| formula | space group | case | functional | remark | result |
|---|---|---|---|---|---|
| RhCu<sub>4</sub> | #87 | - | DFT (PBEsol) | - | ΔE<sub>f</sub> 0.0 eV per atom |
| NiScC<sub>2</sub> | #38 | - | MACE-MPA-0 (machine-learned potential) | - | mean atomic volume 11 Å³/atom |
| TaIr | Cmcm | - | MACE-MPA-0 (machine-learned potential) | - | ΔE<sub>f</sub> -0.6 eV per atom |
| Tl<sub>2</sub>NaKCl<sub>8</sub> | #82 | - | DFT (PBEsol) | doubtful | reciprocal of the direction-averaged inverse hole effective mass 2.579 m₀ |
| C12H12Br2Cl2AuN2 | P-1 | +1.2% uniaxial strain along [100] | r2SCAN+D3(BJ) | - | DOS near E<sub>F</sub> (about ±0.4 eV) 0.091 states/eV per atom |
| BiMnCa<sub>2</sub>O<sub>6</sub> | #12 | -2.4% [010] uniaxial strain, lateral dimensions fixed | PBEsol+DMFT | - | calculated energy gap 0.0 eV |
| Ba2Sc2O5 | P21/c | - | SevenNet-l3i5 (machine-learned potential) | without LO-TO splitting | highest-frequency Γ mode without LO–TO splitting 750 cm⁻¹ |
| In<sub>2</sub>La<sub>2</sub>O<sub>4</sub>I<sub>3</sub>Br | #107 | - | DSH | - | calculated smallest direct gap 2.054 eV |
| HfTe<sub>2</sub> | #186 | - | rev-vdW-DF2 | - | mean atomic volume 30 Å³/atom |
| GaIr<sub>4</sub>Mn<sub>3</sub> | #47 | - | DFT (PBEsol) | doubtful | lowest zone-center optical phonon frequency (negative if imaginary) 89.55 cm⁻¹ |
| SnPb<sub>2</sub>MgTe<sub>4</sub> | #10 | - | hybrid DFT (HSE06) | doubtful: it includes the strain energy of another functional's geometry | ΔE<sub>f</sub> -0.5 eV per atom |
| Pd<sub>2</sub>CoMnGe<sub>8</sub> | #107 | - | MACE-MPA-0 (machine-learned potential) | not the ground state; without LO-TO splitting | highest-frequency Γ mode without LO–TO splitting 181 cm⁻¹ |
| Pt<sub>2</sub>Se<sub>3</sub> | #63 | - | r2SCAN+rVV10 | - | reflectance at 589 nm 36.87 %; n(193 nm) 1.575; extinction coefficient at 193 nm 1.706 |
| Ca6SnSiO2 | P4/mmm | P4/mmm order with 33% unlike pairs | mBEEF | - | mean atomic volume 22 Å³/atom |
| Zn<sub>3</sub>Co<sub>4</sub>Mg | #123 | - | DFT (r2SCAN) | - | mean atomic volume 13 Å³/atom |
| MnCo | #123 | constrained to the IrMn lattice | DFT-LDA | - | magnetic moment per atom 0.0 μB per atom |
| Al<sub>2</sub>Pd<sub>5</sub>U | #139 | - | DFT (r2SCAN) | - | mean atomic volume 16 Å³/atom |
| Zn<sub>4</sub>CdMgS<sub>6</sub> | #8 | - | MACE-MPA-0 (machine-learned potential) | - | ΔE<sub>f</sub> -0.9 eV per atom |
| MgCa<sub>2</sub>O<sub>2</sub>I<sub>2</sub> | #12 | - | DFT (PBEsol) | - | mean atomic volume 22 Å³/atom |
| PbSrBa | #129 | - | DFT (PBEsol) | - | B<sub>0</sub> 22 GPa |
| WNi7 | P-6m2 | - | PBEsol+DMFT | - | largest screened d-shell local moment in the paramagnetic phase 0.286 Bohr magnetons; largest unscreened (instantaneous) d-shell local moment 1.043 Bohr magnetons; m*/m<sub>band</sub> 1.633 |
| InFe<sub>2</sub> | #164 | - | DFT-LDA | - | mean atomic volume 13 Å³/atom |
| NbMo3 | P21/m | - | DFT (r2SCAN) | - | mean atomic volume 17 Å³/atom |
| Al<sub>5</sub>Cu<sub>6</sub>Ta | #65 | - | hybrid DFT (HSE06) | - | mean atomic volume 14 Å³/atom |